Simulation summary

| crystal | method | remark | decadic logarithm of the forward rate coefficient in s⁻¹ at 200 °C | decadic logarithm of the forward rate coefficient in s⁻¹ at 300 °C | decadic logarithm of the forward rate coefficient in s⁻¹ at 400 °C | log10 of the reverse reaction rate per site in s⁻¹ at unit coverages and 300 °C |
|---|---|---|---|---|---|---|
| CH3CH(CH3)C(CH3)CH3(ads) → CH3C(CH3)C(CH3)CH3(ads) + H(ads) on the Ru(0001) surface | harmonic transition-state theory on RPBE//rev-vdW-DF2 | no saddle, as the path falls straight to the products | 11.8 | 12.1 | 12.4 | 8.2 |